DFT results

* amorphous SiO2 with 4.1 F per nm², ligand transfer F* + AlCl(CH3)2 → Cl* + AlF(CH3)2, which hands Cl to a top Si atom (originally bonded to 3 O and 1 F), 1.45 nm² cell: r²SCAN+rVV10 (remark: this method missed its lab check on barriers; a higher saddle may lie on the way; one patch of a glass that a learned potential made) activation barrier (from the adsorbed state) 1.04 eV, transition-state energy (relative to the separated reactants) 0.24 eV, overall barrier (largest rise from any state to a later one, desorption included) 1.15 eV
* P21/c monoclinic phase of HfO2 with La dopants at 6.25% of cation sites and charge-neutralizing O vacancies at 1.56% of sites, clamped to the polar phase's (111) plane at +1% biaxial strain, in its own lowest orientation, one quasi-random Hf30La2O63 cell: r²SCAN+rVV10 density 10.323 g/cm³, effective polar phonon frequency 328 cm-1
* a-HfO2 functionalized with OH at 6.7 groups/nm², surface O atom (bonded to 2 Hf, and to C of the adsorbate; accepting an H bond from O; 1.8 Å below the adsorbate-free surface's top heavy atom) beside intact adsorbed hexafluoroacetylacetone (enol), coverage 0.84 per nm²: PBEsol ΔSCF on r²SCAN+rVV10 geometries (remark: its lab check passed, but had no case like this; one small patch, and a learned potential made the glass; at best metastable, as a reacted form is lower; a bond of the surface opens) core-level O 1s binding energy (from the vacuum level of the adsorbate-free surface, calibrated to one measured line) 536.45 eV, core-level O 1s binding-energy shift (relative to the substrate's own line) 1.94 eV
* InGaZnO4 (IGZO) [P2/m], O–H complex (O_{i}–H_{i}), with its cations ordered, net spin 1 μB at charge 0 and 0 μB at charge -1: HISS (remark: one charge is never the lowest (negative U); such values missed their lab check) relaxation energy (charge 0, from the geometry of charge -1) 1.38 eV, relaxation energy (charge -1, from the geometry of charge 0) 1.84 eV
* 4H-silicon carbide, Nb incorporated on the Si sublattice, 4H polytype, quasi-cubic (k) Si site, charge +1, no free-carrier scattering, 1e20 defects/cm³: r²SCAN + T-matrix and Boltzmann transport (remark: this method missed its lab check on dopants that give free carriers; the defect's scattering is probably a little low) lattice thermal conductivity at 300 K (perpendicular to c) 180 W/(m K), lattice thermal conductivity at 300 K (along c) 154 W/(m K)
* the reaction Ti(NH3)Cl2* → Ti(NH2)Cl2* + H* on N/Ti-terminated TiN(100): rev-vdW-DF2 N-H distance in the transition state (breaking bond) 1.34 Å, magnitude of the transition state's imaginary frequency (rigid slab) 1333 cm-1, net Bader charge on the adsorbate in the transition state 0.05 e, zero-point correction to the forward barrier -0.15 eV
* Si2N2O [Cmc21], O on N's site, charge +1: r²SCAN Bader charge of Si (mean over 2 atoms 3.2 Å from the defect's centre) 3.13 e, Bader charge of Si (one atom 3.5 Å from the defect's centre) 3.13 e
* NaBa2O [Cmme], axes a < c < b: r²SCAN (remark: without dispersion, so weakly bound layers or chains may lie too far apart) lattice constant a 6.590 Å, lattice constant b 15.445 Å, lattice constant c 7.146 Å
* reaction Co(CH3C(CH2)CH3)(tmeda)Cl* → Co(tmeda)Cl* + CH3C(CH2)CH3* on Al/Co-terminated CoAl(110), tmeda: tetramethylethylenediamine: rev-vdW-DF2 (remark: this method missed its lab check; a bond is so stretched that an adsorbate may be little more than its pieces; the barrier may be far too high, as the path may not begin at the reactant's lowest pose; no saddle, as the path falls straight to the products; further bonds break past the saddle) energy of the proposed path's top above the adsorbed reactant 0.32 eV
* Al-site Co at the symmetric tilt grain boundary with (101) boundary plane and [010] tilt axis in θ-CuAl2, substituting for Al 1.4 Å from the boundary plane, one solute atom per 0.92 nm²: r²SCAN (remark: not checked against measurements; a lower structure of the clean boundary exists; the solute relaxes over 1 Å off that site) segregation energy from a substitutional site in bulk CuAl2 (negative if bound) -0.06 eV
* non-crystalline In–Ga–Zn oxide with [In]:[Ga]:[Zn] = 4:2:3, In atom (bonded to 6 O; 2.70 Å from the defect) at interstitial H (charge +1; as a hydroxyl; nearest metals Zn at 2.2 Å, Zn at 2.6 Å, In at 2.6 Å, In at 2.7 Å and In at 2.8 Å): r²SCAN (remark: such values missed their lab check, which had only other elements; a learned potential made the glass) quadrupole coupling C_Q of ¹¹⁵In -137 MHz, field-gradient asymmetry η 0.80
* normal Ga-O bond near the interface of a-HfO2 on a-InGaZnO4, 1.4 Å into the amorphous InGaZnO4 from interface 1, total charge 0, reaction: among the atoms of Ga-O + HF, a step that breaks Ga-O, In-O, In-O, In-O, In-F, In-O, In-O, Zn-O, Zn-O, O-Hf, O-Hf and Hf-O and forms Ga-F, Ga-O, Ga-O, Ga-O, In-O, In-O, In-O, In-O, Zn-O, O-Hf, Hf-O, Hf-O and Hf-H: r²SCAN (remark: one path at one site in one model; a more direct path may be much lower; may include a change elsewhere in the stack; not checked against measurements) energy of the transition state relative to the neutral site alone and HF in the gas 0.18 eV
* the aqueous equilibrium [NbOCl(OH)3(H2O)]⁻ ⇌ [NbOCl(OH)4]²⁻ + H⁺: PBE0-D3(BJ)/SMD//B3LYP-D4 with 12 explicit outer waters (remark: the same calculation in ωB97M-V/SMD missed its lab check; the method's mean absolute error on like measurements is 2.2 log units; a species often fell apart among outer waters) pKa at 25 °C 7.4
* gas-phase dissociation SiPh(OMe)⁻ → SiPh⁻ + OCH3: ωB97M-V//ωB97X-D3(BJ) (remark: not checked against measurements) dissociation energy at 0 K 4.03 eV
* amorphous porous organosilicate (SiCOH) with a 2:3 molar ratio of methyl groups to silicon (Si27C18O45H54 structural model), reaction Si-O + HF → Si-F + H-O of one molecule with one Si-O bond, at one 1.63 Å bond picked as typical, with the attacked Si bonded to 3 O and 1 C, and the leaving O to 2 Si at an angle of 133° to the bond: r²SCAN on r²SCAN+rVV10 geometries (remark: the same calculation in r2SCAN+rVV10 missed its lab check on reaction energies; the glass is a bond-switching model) reaction energy (from the free gas and the empty glass, negative if favourable) -0.26 eV
* van der Waals stack of 4 WSe2 monolayers arranged as AbA/BcB/AbA/BcB, sites lettered from the bottom, anions in capitals, doped by two symmetric gates, carriers at 300 K, atoms held fixed: LDA (remark: not checked against measurements) share of the carriers on layer 3 from the bottom with 1×10¹³ holes per cm² 0.35, share of the carriers on layer 4 from the bottom with 1×10¹³ holes per cm² 0.11, share of the carriers on layer 1 from the bottom with 0.3×10¹³ holes per cm² 0.12, share of the carriers on layer 2 from the bottom with 0.3×10¹³ holes per cm² 0.44, share of the carriers on layer 3 from the bottom with 0.3×10¹³ holes per cm² 0.35, share of the carriers on layer 4 from the bottom with 0.3×10¹³ holes per cm² 0.09
* the gas-phase dissociative electron attachment e⁻ + benzotriazole → C6H4N3⁻ (SMILES c1ccc2c(c1)[N]N=N2) + H: B2GP-PLYP-D3(BJ)//ωB97X-D3(BJ) (remark: not checked against measurements) thermochemical threshold energy at 0 K 0.86 eV
* S_Sc at the Σ5 (310)[001] STGB in L1₂ Al3Sc, substituting for Sc 1.5 Å from the boundary plane, one solute atom per 1.06 nm²: r²SCAN (remark: not checked against measurements; the solute relaxes over 1 Å off that site) segregation energy from a substitutional site in bulk Al3Sc (negative if bound) -1.68 eV
* near-interface N dangling bond back-bonded to two Si for Si3N4 on Si(001), 1.6 Å into the amorphous Si3N4 from interface 1, total charge 0, reaction: N-H + H′2 → N-H′ + HH′: HSE (remark: one path at one site in one model; an end point may not be fully relaxed; more than one step, with one saddle converged; not checked against measurements) forward barrier 2.24 eV, reverse barrier 2.24 eV
* hcp lead: RPBE (remark: not checked against measurements; the lattice has imaginary phonons at 295 K in one or more functionals) Fermi surface area summed over both spins 33.6 Å⁻², mean Fermi velocity 12.2 ×10⁵ m/s, density of states at the Fermi level 0.610 states/(eV atom)
* a shorted capacitor of tetragonal (P4mm) PbTiO3 (001) between Pt(001) electrodes, 17 cation planes thick, ending in TiO2, fcc Pt strained to fit the film, abrupt single-domain model, with Sn in place of all the outermost cations at its top interface, at the bottom electrode: r²SCAN+rVV10 (remark: this method missed its lab check; carriers spilled into the film in r2SCAN+rVV10, so barriers and fields reflect a pinned band edge, not the interface; includes any change in the interface's bonding) change in the electron barrier on polarization switching (pointing away from the electrode minus toward it) 0.71 eV, change in the electron barrier on polarization switching (pointing away from the electrode minus toward it, scaled to a thick film) 0.66 eV, effective screening length 0.032 Å
* Ge–H bond rupture in aqueous medium with F⁻ as the etching species (SiGe represented by the cluster Ge(SiH3)F2–H), 3 further explicit waters, etchant at 1 mol/L, associative path: ωB97M-V/C-PCM//B3LYP-D4 (remark: this method missed its lab check; no saddle was found, so a constrained structure stands in for it; in ωB97M-V/SMD it lies below a neighboring minimum, so is no barrier from that side) Gibbs energy of the first transition state relative to the separated reactants (Ge-F forms, 25 °C) 35.5 kJ/mol
* amorphous Si3N4 with 4.3 NH2 and 4.3 NH per nm², reaction N-H* + MoO2Cl2 → N-MoO2Cl* + HCl at a full inhibitor layer of phenol (bound by phenol → C6H5O* + H*; 1.7 per nm²), 1.16 nm² cell, gas at 10 Pa: transition-state theory on HSE06-D3(BJ)//r²SCAN+rVV10 (remark: not checked against measurements; its edge-sharing tetrahedra may be unusually reactive; one patch of a glass that a learned potential made; the slab has a lower form; with estimated vibrations) log10 of the net rate per site in s⁻¹, ignoring competing reactions (250 °C) 1.2, log10 of the net rate per site in s⁻¹, ignoring competing reactions (400 °C) 2.2, log10 of the net rate per site in s⁻¹, ignoring competing reactions (550 °C) 1.8
* polar orthorhombic (Pca21) Hf0.5Zr0.5O2 with Ce on 12.5% of the cation sites, (111) film at -2% biaxial strain, one quasi-random Hf14Zr14Ce4O64 cell: r²SCAN+rVV10 mean Bader charge of Ce 2.41 e, mean Bader charge of Hf 2.73 e, mean Bader charge of Zr 2.69 e, mean Bader charge of O -1.33 e